DFT results

According to rev-vdW-DF2, solid Cd(C8H20N2)(hfac)2 (C8H20N2 has SMILES CCN(C)CCN(C)CC) (type: molecular crystal, space group: P21/c, Z (primitive): 4, model: ordered (actual crystal disordered)) has a mean Cd-O bond length of 2.324 Å, a mean Cd-N bond length of 2.366 Å, a shortest intermolecular H-H contact of 2.15 Å, a shortest intermolecular F-H contact of 2.41 Å and a shortest intermolecular F-F contact of 2.72 Å.